Simulation summary

crystal	symmetry	system	functional	remark	result
strontium titanium oxide SrTiO3	Pm-3m	(111) slab, cubic perovskite structure, 15.8 Å slab, relaxed in the 1×1 cell, a cut that shares one atomic plane's atoms between the two sides, with O outermost on one side and Sr and O on the other, on the side cut with Sr and O outermost, for the Ti atom 1.32 Å below the outermost atom	r²SCAN	in r2SCAN the structure is unstable, or nearly so, even before it's strained; may depend on the slab's thickness	out-of-plane displacement Δz from the bulk site (positive outward) 0.04 angstrom; lateral displacement relative to the bulk-terminated position 0.44 angstrom; QTAIM atomic charge 2.15 e; d_min(Ti-O) 1.767 angstrom
titanium silicide TiSi2	P6222	(01-12) slab, C40 structure, 15.3 Å slab, relaxed in the 1×1 cell, cut between atomic planes 0.44 Å apart, with 1 Si per cell outermost on one side and 2 Si per cell on the other, on the side cut with 2 Si per cell outermost, for the outermost Si atom	r²SCAN	r2SCAN probably overstates the clean faces' magnetism	out-of-plane displacement Δz from the bulk site (positive outward) -0.09 angstrom; lateral displacement relative to the bulk-terminated position 0.25 angstrom; QTAIM atomic charge -0.57 e; d_min(Si-Si) 2.44 angstrom